Simulation summary

Crystal	Space group	Case	Functional	Remark	Result
BaO$_{13}$S$_{4}$	C2/c, monoclinic	(001) slab	DFT-r2SCAN	-	adsorption energy for H$_{2}$O bound to a cationic metal or metalloid centre -0.76 eV; adsorption energy for NH$_{3}$ bound to a cationic metal or metalloid centre -0.80 eV; ΔΔE_ads(H$_{2}$O − NH$_{3}$) at a metal/metalloid ion site 0.03 eV
HfV2O6	C2/m	(001) surface, on: cation, u: V 1.1	r²SCAN+U with 1.1 eV on V	with the H2O split	adsorption energy for H$_{2}$O bound to a cationic metal or metalloid centre -0.70 eV; ΔΔE_ads(H$_{2}$O − NH$_{3}$) at a metal/metalloid ion site 0.37 eV
rutile GeO$_{2}$	-	(100) slab	r²SCAN+U	-	adsorption energy for H$_{2}$O bound to a cationic metal or metalloid centre -1.23 eV; adsorption energy for CO bound to a cationic metal or metalloid centre -0.35 eV; ΔΔE_ads(CO − H$_{2}$O) at a metal/metalloid ion site 0.88 eV
Fe$_{7}$O$_{16}$Si$_{4}$	P2$_{1}$/c, monoclinic	(100) slab, on: cation, u: Fe 4	r²SCAN+U with 4 eV on Fe	-	adsorption energy for H$_{2}$O bound to a cationic metal or metalloid centre -1.40 eV; adsorption energy for NH$_{3}$ bound to a cationic metal or metalloid centre -1.60 eV; ΔΔE_ads(H$_{2}$O − NH$_{3}$) at a metal/metalloid ion site 0.20 eV
orthorhombic Ba2SiO4	Pnma	(001) surface	DFT-r2SCAN	-	adsorption energy for H$_{2}$O bound to a cationic metal or metalloid centre -0.99 eV; adsorption energy for NH$_{3}$ bound to a cationic metal or metalloid centre -0.62 eV; ΔΔE_ads(H$_{2}$O − NH$_{3}$) at a metal/metalloid ion site -0.37 eV
Fe$_{2}$O$_{5}$Sr$_{3}$	Immm, orthorhombic	(001) slab	DFT-r2SCAN	with the H2O split	adsorption energy for H$_{2}$O bound to a cationic metal or metalloid centre -1.36 eV; ΔΔE_ads(H$_{2}$O − NH$_{3}$) at a metal/metalloid ion site -0.77 eV
ilmenite-type GeO$_{3}$Zn	R-3, rhombohedral	(0001) slab	DFT-r2SCAN	-	adsorption energy for H$_{2}$O bound to a cationic metal or metalloid centre -0.82 eV; adsorption energy for NH$_{3}$ bound to a cationic metal or metalloid centre -1.07 eV; ΔΔE_ads(H$_{2}$O − NH$_{3}$) at a metal/metalloid ion site 0.25 eV
Mg2Ta2O7	P21/c	(10-1) surface	DFT-r2SCAN	with the H2O split	adsorption energy for H$_{2}$O bound to a cationic metal or metalloid centre -1.29 eV; ΔΔE_ads(H$_{2}$O − NH$_{3}$) at a metal/metalloid ion site 0.09 eV
La$_{3}$O$_{6}$V	Cmc2$_{1}$, orthorhombic	(110) slab	r²SCAN+U	with the H2O split	adsorption energy for H$_{2}$O bound to a cationic metal or metalloid centre -1.48 eV
trigonal FOY	-	(0001) slab	DFT-r2SCAN	-	adsorption energy for H$_{2}$O bound to a cationic metal or metalloid centre -0.61 eV; adsorption energy for NH$_{3}$ bound to a cationic metal or metalloid centre -0.61 eV; ΔΔE_ads(H$_{2}$O − NH$_{3}$) at a metal/metalloid ion site 0.00 eV
NpO$_{12}$Tm$_{6}$	R-3, rhombohedral	(0001) slab	DFT-r2SCAN	-	adsorption energy for H$_{2}$O bound to a cationic metal or metalloid centre -0.90 eV; adsorption energy for NH$_{3}$ bound to a cationic metal or metalloid centre -0.84 eV; ΔΔE_ads(H$_{2}$O − NH$_{3}$) at a metal/metalloid ion site -0.06 eV
FeO$_{3}$Ti	Cc, monoclinic	(010) slab	r²SCAN+U	with the H2O split	adsorption energy for H$_{2}$O bound to a cationic metal or metalloid centre -1.82 eV; ΔΔE_ads(H$_{2}$O − NH$_{3}$) at a metal/metalloid ion site -0.30 eV
FeTi2O5	Cmcm	(110) surface	r²SCAN+U	with the H2O split	adsorption energy for H$_{2}$O bound to a cationic metal or metalloid centre -1.04 eV; ΔΔE_ads(CO − H$_{2}$O) at a metal/metalloid ion site 0.62 eV